compound & symmetry & system & theory & E_vac − EF [eV] \\
\hline
HfPo & Fm-3m & (001) slab, 11.9 Å thick film & r2SCAN & 3.49 \\
Nb2PtAl3 & P63/mmc & (10-10) slab, 4.5 Å thick film & r2SCAN & 4.17 \\